Ca2 Ir1 Pd3 Sn4 (space group P-4m2) | HSE06 | D(E) averaged from about 0.4 eV below to about 0.4 eV above EF 0.361 states/eV per atom